Formula, Symmetry, Case, Method, Result
tetragonal TiBaO3, -, "(100) biaxial strain, ε_∥ = +1.5%, ε_⊥ = 0", DFT-PBEsol, mean nearest-neighbour distance 2.085 Å; shortest Ti–neighbor distance in the first coordination shell 1.818 Å; maximum distance from Ti to its first-shell neighbors 2.295 Å
Al2SeS, -, sheet, DFT-PBE, mean nearest-neighbour distance 2.402 Å; thickness d from the bottommost to the topmost atom 4.827 Å; unit-cell edge length a 3.680 Å; average of the 4 shortest interatomic distances from the Al site 2.450 Å
TaSnSe4, -, "sheet, +4.8% biaxial strain in its plane", DFT-PBEsol, mean nearest-neighbour distance 2.637 Å; thickness d from the bottommost to the topmost atom 3.254 Å; shortest Ta–neighbor distance in the first coordination shell 2.592 Å; maximum distance from Ta to its first-shell neighbors 2.633 Å
Rb2WCl6, Fm-3m, on the lattice of Cs2WCl6, DFT-PBE, mean nearest-neighbour distance 2.691 Å; average of the 12 shortest interatomic distances from the Rb site 3.737 Å